Relaxed structures from a DFT study of the aqueous cleavage of the Ti-N bond of Ti(OH)3-NHTi(OH)3 (a cluster model of the oxidised surface of a nitride of Ti) by F⁻; 3 further explicit waters

They can include metastable forms and fragments. Learned potentials proposed many of the starting structures.

An intermediate (1 F, 13 H, 1 N, 9 O and 2 Ti atoms, charge -1, singlet), relaxed in B3LYP-D4 in a continuum of water:
26
pbc="F F F"
O 1.465 -1.402 -0.768
Ti 1.301 -0.482 0.899
O 2.824 -0.232 1.973
O 0.374 -1.594 1.762
N -0.091 1.062 0.859
Ti -1.088 1.455 -1.008
O -2.112 -0.352 -0.514
O -2.247 2.585 -0.653
O 0.482 2.446 -1.53
F -1.336 0.774 -2.75
O -0.844 -2.438 -1.603
O -2.244 -1.215 2.032
O 2.493 1.16 -0.384
H 2.012 -0.941 -1.422
H 2.873 -0.729 2.804
H -0.801 0.9 1.578
H 0.369 1.943 1.109
H -2.246 -0.628 0.433
H 0.065 -2.096 -1.37
H 0.497 3.395 -1.34
H -1.71 -1.148 -0.965
H -0.876 -2.452 -2.571
H -1.272 -1.442 2.012
H -2.706 -2.063 2.103
H 2.998 1.767 0.177
H 1.822 1.727 -0.863

The products' complex (1 F, 13 H, 1 N, 9 O and 2 Ti atoms, charge -1, singlet), relaxed in B3LYP-D4 in a continuum of water:
26
pbc="F F F"
O 1.815 -2.446 1.092
Ti 1.126 -1.373 -0.298
O 1.912 0.218 0.13
O -0.14 -0.54 -1.518
N -0.235 -3.186 -0.671
Ti -1.13 2.688 0.59
O -1.378 3.749 2.147
O -1.909 1.254 1.022
O 0.79 2.523 0.84
F -2.206 3.79 -0.504
O -0.51 -0.967 1.197
O -0.509 2.013 -1.406
O 2.315 -2.011 -1.603
H 1.394 -3.236 1.458
H -1.037 -0.113 1.123
H -0.975 -0.965 -1.76
H -0.557 -3.249 -1.64
H -1.025 4.652 2.121
H -1.07 -3.155 -0.081
H 1.091 2.737 1.735
H -0.191 -1.005 2.111
H 0.24 -4.068 -0.465
H -0.356 1.008 -1.468
H 1.483 1.081 0.404
H 2.246 -1.62 -2.488
H -1.184 2.221 -2.07

The reactants' complex (1 F, 13 H, 1 N, 9 O and 2 Ti atoms, charge -1, singlet), relaxed in B3LYP-D4 in a continuum of water:
26
pbc="F F F"
O 0.17 0.52 2.221
Ti 1.374 0.968 0.486
O -2.208 -0.203 1.569
O 1.148 -1.26 0.119
N -0.651 1.16 -0.296
Ti -1.961 -0.477 -0.336
O -1.077 -0.789 -2.31
O -3.462 -0.171 -0.997
O -1.387 -2.292 -0.02
F 1.411 -1.187 -2.459
O 1.539 2.751 0.888
O 2.056 0.988 -1.199
O 2.813 0.379 1.565
H -1.409 -2.942 -0.737
H -2.924 0.373 1.873
H -0.079 -0.948 -2.406
H -1.086 1.9 0.262
H -1.313 -0.117 -2.967
H -0.525 1.561 -1.228
H 1.33 -1.385 -0.853
H -0.794 0.226 2.08
H 0.291 -1.738 0.246
H 1.884 0.236 -1.831
H 1.382 3.108 1.777
H 2.904 -0.577 1.691
H 0.572 -0.084 2.863
